First-principles data

crystal; system; theory; Ta-C bond length within the adsorbate [Å]; longest Ta-Cl bond length within the adsorbate [Å]
Ta(CH3)3Cl2 adsorbed on Al-terminated Al3Ta(110) precovered with 3.6 CH3CH(CH2)CH3 per nm²; 1.4 nm² cell; rev-vdW-DF2; 2.15; 2.33